First-principles data

NaTaI6 (C2/m); HSE06+D3; atomic volume: 41.1 Å³ per atom